Calculated properties

Formula	Symmetry	Case	Method	Remark	Result
GaP (F-43m) with Be on 6.25% of the Ga sites (1.5×10²¹ cm⁻³)	-	periodic array of neutral dopants, at the undoped r2SCAN lattice, no spin-orbit coupling	TASK on r²SCAN geometries	not checked against measurements	hole Fermi energy Ev − EF of the undoped host at equal hole density in the rigid-band approximation 0.356 eV; DOS at the Fermi level in the rigid-band approximation (undoped host, same hole density) 6.9e+21 per eV per cm³
beryllium-doped germanium (Fd-3m) with a substitutional dopant concentration of 3.4×10²⁰ cm⁻³ (0.781 at.%)	-	neutral dopants in a periodic supercell, undoped r2SCAN lattice parameters, without SOC, CBM taken at L	TASK on r²SCAN geometries	not checked against measurements	doping-induced shift of the lowest level of the split conduction band edge 0.036 eV; CB-edge spectral weight in the lowest split level 74 %; energy shift on doping of the second-lowest component of the split conduction band minimum 0.098 eV; spectral weight carried by the second-lowest level arising from the conduction-band-edge splitting 20 %
(10-10) surface of fluorinated wurtzite-type ZnO, 11.9 F atoms/nm²	-	ligand transfer F* + Sn(CH3)4 → CH3* + SnF(CH3)3, which hands CH3 to a top Zn atom (originally bonded to 4 F and 1 O), 1.34 nm^2 surface supercell	RPBE//r²SCAN+rVV10	r2SCAN+rVV10 missed its lab check on barriers; the surface is metastable, as it has a lower form	activation energy from the adsorbed state 1.20 eV; saddle-point energy relative to the separated reactants 1.68 eV; reverse reaction barrier with the products still adsorbed 0.99 eV
Mo	Im-3m	ordered substitutional alloy with Ni occupying 1/16 of the Mo sites, neutral Mo₁₅Ni supercell, space group Pm-3m, uniaxial tension along [100], transverse stresses relaxed	r2SCAN	-	volume strain εV in tension at ε = 1% 0.4 %; volume strain εV in tension at ε = 2.5% 1.1 %; volume strain εV in tension at ε = 5% 2.2 %; volume strain εV in tension at ε = 7.5% 3.1 %; volume strain εV in tension at ε = 10% 4.0 %; volume strain εV in tension at ε = 11.2% 4.2 %
gaseous TeMe(NEt2)	-	name: (diethylamido)(methyl)tellurium	CCSD(T)//ωB97X-D3(BJ)	not checked against measurements; the ion is at best metastable	adiabatic ionisation potential (AIP) 7.02 eV
(-111)-oriented HfF₄ surface	-	reaction Hf* + 4 F* + 3 Zn(C2H5)2(g) → Hf vacancy + HfF(C2H5)3(g) + 3 ZnF(C2H5)(g) at a top Hf atom (originally bonded to 6 F), 1.78 nm^2 surface supercell	RPBE//r²SCAN+rVV10	r2SCAN+rVV10 missed its lab check on which materials etch	ΔE_rxn per atom removed (overall reaction) 4.79 eV
α-cristobalite SiO2(101) with 4.9 single silanols per nm²	-	Zr atom (in C12H29O4Zr; bonded to 4 O, and to 2 O of the surface) of reacted Zr(OiPr)4 (turned into C12H29O4Zr (with H from the slab, on O)), coverage 0.61 per nm²	PBEsol ΔSCF on r²SCAN+rVV10 geometries	its lab check passed, but had no case like this; its calibration, in a metal, may not carry over; other products may be lower; less sure for a transition metal in a compound	Zr 3d5/2 binding energy (referenced to the vacuum level of the adsorbate-free surface, calibrated to one measured line) 186.29 eV
the transition state of the gas-phase ligand exchange RuOF4 + AlI3 → RuOF3I + AlFI2	-	singlet path, step 2 of 2	ωB97X-D3(BJ)	-	r_Al–F (bond formed during the reaction) 1.76 Å; Al-F Mayer bond order (bond formed by the reaction) 0.70
reaction Ir(Cp)* + H* → Ir* + CpH* on Ir(100)	-	-	rev-vdW-DF2	this method puts whole depositions too far uphill	ΔE_rxn (species adsorbed separately) 0.55 eV
Si2H6 adsorbed on Si-terminated HfSi(210) (axes b < c < a)	-	-	RPBE//rev-vdW-DF2	the same calculation in rev-vdW-DF2 missed its lab check; an adsorbate has partly split	adsorbate binding energy (negative = attractive) -1.00 eV; formation energy relative to SiH₄(g) and H₂(g) -0.88 eV
Ni	Fm-3m	I–vacancy complex, spin-polarized, FM order	PBEsol on rescaled RPBE geometries	not checked against measurements; the lowest interstitial has a host atom off its site, which may take a high barrier to reach; in the undisturbed crystal it would dissolve less, bind to vacancies more strongly and perhaps move faster; the small cell strains the interstitial, raising its energy	log₁₀ cv for 50% I trapping at 100 °C (cv in vacancies per host atom) -83.2; log₁₀ cv for 50% I trapping at 400 °C (cv in vacancies per host atom) -45.5; log₁₀ cv for 50% I trapping at 800 °C (cv in vacancies per host atom) -28.0
oxidative attack by aqueous H₂O₂ on the Ge–H bond of the Ge model cluster Ge(GeH₃)₂(OH)-H	-	pathway other than the lowest located, oxidation via two or more elementary steps, 3 additional waters treated explicitly, 1 molar etchant	PBE0-D3(BJ)/SMD//B3LYP-D4	this method missed its lab check; ωB97M-V's barriers for Ge and SiGe are far above those from measured etch rates	ΔG‡(25 °C, largest rise from reactants or any earlier minimum) 148.4 kJ/mol
a-GaZnO (Ga:Zn = 1:1)	-	O atom (bonded to 3 Ga at 1.82 to 1.86 Å), pristine, quenched model 7	LAK on r²SCAN geometries	such values missed their lab check; a learned potential made the glass	NQCC C_Q for ¹⁷O 5.00 MHz
amorphous indium gallium zinc oxide with an atomic ratio of In:Ga:Zn = 4:1:1	-	Ga atom (bonded to 5 O; 3.85 Å from the defect) at interstitial H (charge +1; as a hydroxyl; nearest metals In at 2.5 Å, In at 2.6 Å, In at 2.6 Å, In at 2.7 Å and Ga at 2.8 Å)	r2SCAN	not checked against measurements; a learned potential made the glass; without the cell's charged background, about 0.2 eV higher per unit of positive charge; with the core hole its sign may differ	ΔEB(Ga 1s, initial state) with respect to the pristine-film Ga average 0.19 eV; ΔEB(Ga 1s, initial state) with respect to the same site in the defect-free cell 0.04 eV
alpha-quartz GeO₂	-	interstitial Br atom, at the global minimum of its migration energy profile	r2SCAN	a rival form or path lies close; not checked against measurements	lowest principal value of the elastic dipole tensor for q = -1, EF = E_VBM (positive = expansive) 8.0 eV; middle principal elastic dipole moment at charge -1, Fermi level at VBM (sign convention: positive expands the crystal) 10.1 eV; largest principal elastic dipole component, q = -1, Fermi level referenced to and set at the VBM (positive sign for lattice dilation) 13.4 eV
Cu	Fm-3m	Zr-F pair (Zr on Cu's site and F on Cu's site), 108-site supercell, 4.49 Å apart, on lattice sites 4.37 Å apart, sharing 1 host neighbour	RPBE on rescaled r²SCAN geometries	the same calculation in r2SCAN missed its lab check on indium's pairs in Cu and Ag; the interaction reaches far, so further shells and periodic images may matter	binding energy (positive for attraction) 0.077 eV
dissociation of adsorbed PF₂ into adsorbed PF and F on Rh(100)	-	-	harmonic transition-state theory on rev-vdW-DF2	this method missed its lab check on barriers	log10 of the forward rate coefficient in s⁻¹ at 200 °C 8.2; log10 of the forward rate coefficient in s⁻¹ at 300 °C 9.0; log10 of the forward rate coefficient in s⁻¹ at 400 °C 9.5; lg(k_rev/s⁻¹) at 300 °C, site-normalised, unit coverages 3.7
monoclinic ZrO₂	-	Bi-for-Zr substitution, M_tot = 1 μ_B at q = 0, M_tot = 0 μ_B at q = -1	HISS	one charge is never the lowest (negative U); this method missed its lab check	(1-/0) defect level above the top of the valence band 2.33 eV; (1-/0) defect level below the bottom of the conduction band 3.81 eV
Sn(CH₃)₃F + HF → Sn(CH₃)₂F₂ + CH₄ (gas-phase protonolysis)	-	-	PBE0-D3(BJ)//ωB97X-D3(BJ)	-	molar reaction enthalpy ΔrH at T = 298 K -84.9 kJ/mol
3C-SiC (F-43m) at a substitutional Cd doping level of 7.6×10²⁰/cm³ (1.56% of Si sites)	-	neutral dopants arranged periodically, fixed undoped r2SCAN cell, without spin-orbit interaction	LAK on r²SCAN geometries	not checked against measurements	CBM shift upon doping, with host-core alignment 0.077 eV; band-unfolding weight of the CBM state 96 %; proportion of the CBM wavefunction residing on Cd 1.6 %; conduction band edge spin splitting (minority minus majority) 0.004 eV
the reactant complex of the gas-phase protolysis Ta(CH3)3Cl2 + CH3SH → Ta(CH3S)(CH3)2Cl2 + CH4	-	singlet	ωB97X-D3(BJ)	-	Ta-C internuclear distance for the bond broken in going from reactants to products 2.18 Å; Ta-C Mayer bond order (bond broken by the reaction) 1.06; H-S internuclear distance for the bond broken in going from reactants to products 1.34 Å; H-S Mayer bond order (bond broken by the reaction) 0.95; r_Ta–S (bond formed during the reaction) 2.79 Å; Ta-S Mayer bond order (bond formed by the reaction) 0.39
pristine Cu₂O(111)	-	C atom (in CH3; bonded to 3 H, and to O of the surface) of reacted AlMe2Cl (split into CH3AlCl (on Cu and O) and CH3O (with O from the slab, with no bond to the surface)), adsorption density 0.81 nm⁻²	HSE06 ΔSCF on r²SCAN+rVV10 geometries	not checked against measurements; another termination may be more stable; the surface is metastable, as it has a lower form; other products may be lower; less sure, as electrons probably drifted into a level that the hole pulls down	C 1s core-level shift (CLS) referenced to C coordinated by 3 H and Al in the free AlMe2Cl molecule 1.84 eV
a free-standing (11-20) film of 6 cation layers cut from α (corundum, R-3c) Al2O3	-	indexed on a 4.8 × 4.8 × 13.0 Å cell, with 1 × (3 O replaced by 2 N) on each face per 36 Å² cell	PBEsol on r²SCAN+rVV10 geometries	not checked against measurements	γ_surf (mean of both faces, relative to the crystal and free NH3 and H2O at 0 K) 4.2 J/m2; energy referenced to the bulk α phase (corundum structure, space group R-3c) and free NH₃ and H₂O molecules at 0 K 782.2 meV per cation; reaction energy per 3 O replaced by 2 N in the bare film, consuming NH₃ and releasing H₂O (negative if favorable) 4.603 eV; vacuum-level difference ΔE_vac between the two sides (absolute value) 0.00 eV
NH₂/H-terminated GaN(10-10) (one NH₂ on each surface Ga, one H on each surface N)	-	those unreacted N-H bonds that were held in place (13 per cell) around the step N-H* + SiMe3(NMe2) → N-SiMe3* + HNMe2, supercell cross-section 1.0 nm²	finite-field PBEsol	not checked against measurements; another conformer than in r2SCAN+rVV10; each bond is taken as a local mode	total IR absorption intensity of these bonds' stretches in the step's initial state (E-field along the surface normal) 64 km/mol
hydroxylated monoclinic HfO2(001), with 7.6 bridging OH per nm², after adding 7.6 HF per nm²	-	one impact of a neutral 25 eV Ar atom, incident at 0° to the surface normal, trajectory 1.80 Å from H (height 0.1 Å above the top) and 0.96 Å from F (depth 0.9 Å below the top), 0 K slab	r²SCAN molecular dynamics	not checked against measurements; the total energy wasn't well conserved; one trajectory, not a mean	kinetic energy of the scattered Ar 1.24 eV; final-to-initial energy ratio of scattered Ar 5.0 %; kinetic energy of the H2O ejected from the front 0.57 eV; rotational and vibrational kinetic energy of the H2O ejected from the front (as it comes clear) 0.02 eV
amorphous In-Ga-Zn oxide (In:Ga:Zn = 3:2:1)	-	In atom (bonded to 6 O; 3.72 Å from the defect) at an O vacancy holding one H (charge -1; as H on metal; the missing O was bonded to 1 In, 1 Ga and 1 Zn; nearest metals In at 1.7 Å, Ga at 1.8 Å, Ga at 2.7 Å, Ga at 3.1 Å and In at 3.7 Å)	HSE06 on r²SCAN geometries	such values missed their lab check, which had only other elements; a learned potential made the glass; metals trap two of the electrons, and in HSE06 such forms are almost never as stable as charge +1; includes a lasting rearrangement of the glass	indium-115 quadrupolar coupling C_Q 128 MHz
hexagonal La₂O₃	P-3m1	F-for-O substitution complexed with a Hf-for-La substitution, charge -1, spin 1/2, on the O site with 6 La at a mean 2.73 Å, about C1 symmetry, nucleus: La with 7 O at 2.32 to 2.79 Å, 6.68 Å from the atom with the most spin	HSE06	the cell is far too small for this state	atomic spin population (Voronoi partitioning) 0.004 electrons; integrated d spin density inside the atomic PAW sphere 0.002 electrons; f-electron spin density integrated over the atomic PAW sphere 0.002 electrons
vacancy on the Si site near the interface of the HfO₂/SiO₂ layers on Si(110)	-	4.4 Å into the Si from interface 4, the lower (110) face of Si against SiO2, at a site bonded to 4 Si	HSE06	one site in one model; this method missed its lab check	vertical charge transition level above the Si VBM (charge -1 → -2) 1.29 eV; reorganisation energy released in charge state -2 after vertical charge transition from -1 0.22 eV; vertical charge transition level above the Si VBM (charge -2 → -1) 0.70 eV; reorganisation energy released in charge state -1 after vertical charge transition from -2 0.37 eV; 1D configuration coordinate offset ΔQ, charge states -1/-2 5.2 amu^½ Å
aqueous reaction of H₃PO₄ with Si(OH)₃–NH₂ (a molecular model of silicon nitride) to cleave the Si–N linkage	-	6 additional explicit water molecules, 1 M etchant, associative mechanism	ωB97M-V/C-PCM//B3LYP-D4	this method missed its lab check; ωB97M-V's Si-N barriers are far below those from measured etch rates	ΔG‡(25 °C, largest rise from reactants or any earlier minimum) 22.7 kJ/mol; log10 of the per-bond transition state theory rate in s⁻¹ at 25 °C in 1 M etchant 8.8
OH⁻-mediated Si–N bond breaking in the Si(OH)₃-NHSiH₃ cluster model of silicon nitride in water	-	2 additional explicit water molecules, 1 M etchant, associative mechanism	PBE0-D3(BJ)/SMD//B3LYP-D4	this method missed its lab check	free energy of the pre-reaction complex with respect to the isolated reactants at 25 °C -21.7 kJ/mol; first transition-state free energy referenced to the reactants at infinite separation (silicon–oxygen bond formation, 25 °C) 34.6 kJ/mol; relative Gibbs energy of intermediate 1 (adduct, 25 °C, separated reactants = 0) 7.7 kJ/mol; relative Gibbs energy of TS2 (hydrogen transfer, 25 °C, separated reactants as zero) 32.5 kJ/mol; Gibbs free energy change from the separated reactants to the second intermediate, an adduct, at 25 °C 33.9 kJ/mol; Gibbs free energy of the product complex relative to the separated reactants at 25 °C -45.5 kJ/mol
polar orthorhombic (Pca21) ZrO₂ with La on 3.12% of the cation sites and V on 3.12% of the cation sites	-	zero stress, one Zr₃₀LaVO₆₄ special quasirandom structure (SQS)	r²SCAN+rVV10	-	Q_Bader(La), mean 2.15 e; Q_Bader(Zr), mean 2.69 e; Q_Bader(V), mean 2.36 e; Q_Bader(O), mean -1.33 e
a-InGaO (In:Ga = 1:5)	-	O atom (neighbours Ga at 1.82 Å (which has 5 O), Ga at 1.89 Å (5 O), Ga at 1.92 Å (5 O)), quenched structure 7, no defects, broadening of 1 eV, energy axis shifted so the ZnO peak matches experiment	LAK with a full core hole on r²SCAN geometries	not checked against measurements; a learned potential made the glass	peak absorption cross section at the oxygen K edge (1st peak out of 3) 0.82 Mb; O K-edge absorption cross section at the 2nd of 3 peaks 0.84 Mb; maximum cross-section of the 3rd of 3 peaks in the O K-edge absorption spectrum 0.81 Mb